At the r2SCAN+DMFT at 600 K with a fixed double counting level, La3Cr2N6 (I4/mmm, tetragonal) (double counting: fixed, bands: r2scan, kelvin: 600) shows a magnetic-ion share of the DMFT DOS at the gap edge where that share is smaller (0 if gapless or if a wide band sets the gap) of 0.00 %.

According to DFT (r2SCAN), BaLa5Ga3 (P1, triclinic) (remark: the magnetic order is undecided) has a total magnetic moment per atom of 0.0 μ_B/atom.

At the r2SCAN+rVV10 level, Au5SbS4 (Cmc2_1, orthorhombic) shows a total magnetic moment per atom of 0.0 μ_B/atom.

According to hybrid DFT (HSE06), FrMoO3F (P4_1, tetragonal) has a calculated E_gap of 3.7 eV.

At the DFT (r2SCAN) level, YAuRu2O6 (Cm, monoclinic) shows a largest atom-resolved magnetic moment of 1.36 Bohr magnetons, a Js of 0.08 T, an absolute spin polarisation at the Fermi level of 37 % and a lowest energy among non-FM spin configurations, referenced to FM of -10 meV per magnetic atom.

At the hybrid DFT (HSE06) level, MgBe4C2HF (P6_3mc, hexagonal) shows a calculated direct gap Eg^dir of 1.32 eV.

According to r2SCAN+rVV10, B8O3S6 (C2, monoclinic) has a shear elastic modulus of 31 GPa and an elastic modulus of 75 GPa.

According to DFT (PBEsol), WFeSi (F-43m, cubic) has a shear elastic modulus of 130 GPa and an elastic modulus of 333 GPa.

At the r2SCAN+rVV10 level, Au4PCl (P-1, triclinic) shows a ρ_calc of 11.89 g/cm3, an energy above the convex hull of competing phases of 49 meV atom⁻¹, an energy of cohesion of 3.52 eV atom⁻¹ and a total DOS at the Fermi energy of 0.22 per eV per atom.

At the PBEsol+DMFT at 600 K with a fixed double counting level, SrLa5Ni2N6 (P4mm, tetragonal) (double counting: fixed, bands: pbesol, kelvin: 600) shows a magnetic-ion share of the DMFT DOS at the gap edge where that share is smaller (0 if gapless or if a wide band sets the gap) of 0.00 %.

At the DFT (r2SCAN) level, Ca3CrO4 (Pmmm, orthorhombic) shows an energy above the convex hull of competing phases of 70 meV atom⁻¹.

At the DFT (r2SCAN) level, VRuAs (F-43m, cubic) shows an E_form of -0.5 eV atom⁻¹.

According to DFT (r2SCAN), Ba4Gd3Y5O15 (Pm, monoclinic) has an E_form of -3.4 eV atom⁻¹.

According to r2SCAN+rVV10, Cu5TeS4 (I-4m2) has a total magnetic moment per atom of 0.0 μ_B/atom.

According to DFT (r2SCAN), Ca2Bi2O2Se3 (C2/m, monoclinic) has a total magnetic moment per atom of 0.0 μ_B/atom.

According to r2SCAN+rVV10, Au2Ir2Te5 (P2_1/m, monoclinic) has an E_form of -0.2 eV atom⁻¹.

At the r2SCAN+U level, CaAgCoF6 (Pmmm, orthorhombic) shows a ρ_calc of 3.79 g/cm3 and an energy above the convex hull of competing phases of 107 meV atom⁻¹.

According to r2SCAN+U, Li2NiMn(PO4)2 (P2_1/m, monoclinic) has a ρ_calc of 3.66 g/cm3 and an energy above the convex hull of competing phases of 4 meV atom⁻¹.

According to B3LYP, Rb4NaGeO3(NH)(NH2) (P-1, triclinic) has a cell volume per atom of 19 Å^3/atom.

According to DFT (r2SCAN), Mg7Sc5Ti6S24 (P-3m1) has a cell volume per atom of 21 Å^3/atom.

According to DFT (r2SCAN), Cu4MoO5 (P42_12, tetragonal) has an E_form of -1.1 eV atom⁻¹.

At the r2SCAN+U level, CoRh3O6 (R-3m) shows a cell volume per atom of 11 Å^3/atom.

According to DFT (r2SCAN), Al3NbO6 (Cm, monoclinic) (no spin) has an E_form of -3.0 eV atom⁻¹.

At the r2SCAN+U level, FeSeF7 (Cmc2_1, orthorhombic) shows an E_form of -2.2 eV atom⁻¹.

According to DFT (r2SCAN), VPd5 (Cmmm) has an E_form of -0.2 eV atom⁻¹.

At the DFT (r2SCAN) level, Ba3Ni3As4 (Fmmm, orthorhombic) shows a cell volume per atom of 25 Å^3/atom.

According to r2SCAN+rVV10, CsIn4Bi3 (R-3c, rhombohedral) has an E_form of -0.2 eV atom⁻¹.

According to DFT (r2SCAN), CuIrO3 (Cmmm) has a cell volume per atom of 11 Å^3/atom.

At the DFT (r2SCAN) level, Hf2GeO6 (P-1, triclinic) shows a cell volume per atom of 11 Å^3/atom.

At the r2SCAN+U level, FeTiO3F (Cc, monoclinic) shows a largest atom-resolved magnetic moment of 3.91 Bohr magnetons, a Js of 0.00 T and a lowest energy among non-FM spin configurations, referenced to FM of -81 meV per magnetic atom.

According to r2SCAN+rVV10, SrRu2Te5 (P2_1/c, monoclinic) has an E_form of -0.7 eV atom⁻¹.

At the DFT (r2SCAN) level, Ca3MgTcO6 (R-3c, rhombohedral) shows a ρ_calc of 4.19 g/cm3, an energy above the convex hull of competing phases of 55 meV atom⁻¹ and an energy of cohesion of 5.60 eV atom⁻¹.